rhombohedral GaCo<sub>3</sub>Fe<sub>4</sub> (R-3m) was studied in r2SCAN meta-GGA, where its atomic volume equals 11.6 Å^3/atom.
Within HSE06 hybrid DFT, rhombohedral BiBa<sub>2</sub>O<sub>3</sub>I (R-3) is found to have a calculated minimum direct energy gap of 4.79 eV.
Within r2SCAN+rVV10, tetragonal YbRbCs<sub>2</sub>Cl<sub>5</sub> (P4/mmm) is found to have an enthalpy of formation of -2.44 eV atom⁻¹.
LiCu3ZrS4 (P-43m) was studied in r2SCAN meta-GGA, where its volumetric mass density equals 3.96 g/cm3, its energy relative to the most stable decomposition products equals 56 meV/atom and its E<sub>coh</sub> equals 4.36 eV atom⁻¹.
Within r2SCAN+rVV10, cubic Sr<sub>2</sub>BrCl<sub>3</sub> (Pn-3m) is found to have an atomic volume of 29.3 Å^3/atom.
K2MnPdCl6 (I4/m) was studied in r2SCAN+U, where its magnetic moment equals 0.00 Bohr magnetons per atom.
Within r2SCAN+U, NiRhF7 (Imma) is found to have a magnetic moment of 0.00 Bohr magnetons per atom.
orthorhombic TaAgTe<sub>3</sub> (Cmcm) was studied in r2SCAN meta-GGA, where its magnetic moment equals 0.00 Bohr magnetons per atom.
Within DFT (PBE), güggenite (MgCu<sub>2</sub>O<sub>3</sub>) is found to have an enthalpy of formation of -1.22 eV atom⁻¹.
tetragonal Pt<sub>4</sub>Pd<sub>2</sub>Si<sub>3</sub> (I-4m2) was studied in DFT (PBE), where its G equals 57.7 GPa and its modulus of elasticity in tension equals 157 GPa.
Within HSE06 hybrid DFT, hexagonal Cd<sub>2</sub>RaAs<sub>2</sub> (P6<sub>3</sub>/mmc) is found to have an enthalpy of formation of -0.68 eV atom⁻¹.
Within r2SCAN meta-GGA, monoclinic CaCO<sub>3</sub> (C2/c) is found to have a magnetic moment of 0.00 Bohr magnetons per atom.